Task: estimate the r²SCAN result for tetragonal CaRuAl4Si2 (No. 123).
Answer: L* value 75, CIELAB a* 1, b* coordinate in CIELAB colour space 2 and C* 2

Task: estimate the r²SCAN result for Sc2CBi (P63/mmc).
Answer: L* value 76, CIELAB a* -1, b* coordinate in CIELAB colour space 2 and C* 2

Q: What does r2SCAN+rVV10 give for monoclinic CoN2Se2 (No. 12)?
A: The L* value is 69, the CIELAB a* is -6, the b* coordinate in CIELAB colour space is -2 and the C* is 6.

Q: What does r²SCAN give for TiMnFeSn (F-43m)?
A: The L* value is 77, the CIELAB a* is 1, the b* coordinate in CIELAB colour space is 5 and the C* is 6.

Q: What does r²SCAN give for tetragonal Pd6ZnAs (No. 123)?
A: The L* value is 85, the CIELAB a* is 0.00, the b* coordinate in CIELAB colour space is 1 and the C* is 1.

Task: estimate the r²SCAN result for tetragonal BaMg2IrZn (No. 123).
Answer: L* value 68, CIELAB a* -1, b* coordinate in CIELAB colour space -4 and C* 4

Task: estimate the r²SCAN result for Y3Cu2Al7 (R-3m).
Answer: L* value 81, CIELAB a* 0.00, b* coordinate in CIELAB colour space 0.00 and C* 0.00

Q: What does r²SCAN give for hexagonal SrNi2Si (No. 194)?
A: The L* value is 74, the CIELAB a* is -2, the b* coordinate in CIELAB colour space is 0.00 and the C* is 2.

Task: estimate the r²SCAN result for rhombohedral Li6Pt2Cu (No. 166).
Answer: L* value 75, CIELAB a* -3, b* coordinate in CIELAB colour space -7 and C* 7

Q: What does r²SCAN give for tetragonal BaRuSn3 (No. 107)?
A: The L* value is 74, the CIELAB a* is 0.00, the b* coordinate in CIELAB colour space is 5 and the C* is 5.

Task: estimate the r²SCAN result for rhombohedral Cu5Ge2 (No. 160).
Answer: L* value 70, CIELAB a* 20, b* coordinate in CIELAB colour space -14 and C* 24

Q: What does r²SCAN give for tetragonal Y5BS4 (No. 87)?
A: The L* value is 60, the CIELAB a* is 12, the b* coordinate in CIELAB colour space is 9 and the C* is 15.